Computed values

| crystal | symmetry | system | theory | harmonic average of the effective mass of holes over crystal directions [m_e] |
|---|---|---|---|---|
| KScHf2O6 | Amm2, no. 38 | - | DFT (PBEsol) | 1.753 |
| LaScNb2O8 | I-4, no. 82 | ε_[001] = -1.5%, uniaxial | DFT (PBE) | 1.720 |